Task: estimate the r²SCAN result for the (110) surface of α-VIr (Cmmm).
Answer: surface energy 2.57 J/m²